Calculated properties

We ran GGA-PBEsol on the (013) TB in monoclinic HfO2 (remark: from thin grains and few k-points, so it can be tenths of an eV off; a lower structure may exist; may depend on the cell's size) and found that its highest occupied level relative to the bulk VBM is 0.25 eV and its lowest unoccupied state relative to the bulk CB minimum is 0.10 eV.

We ran GGA-PBEsol on the Σ3 (22-1)/(001)[1-10] asymmetric tilt boundary in a diamond-cubic Si bicrystal (remark: from thin grains and few k-points, so it can be tenths of an eV off; the two grains' band edges are offset, which narrows the gap) and found that its highest occupied level relative to the bulk VBM is 0.10 eV and its lowest unoccupied state relative to the bulk CB minimum is -0.09 eV.